First-principles data

## RuTaLiGe (space group F4̄3m)
WC results
CBM effective mass: 0.38 m_e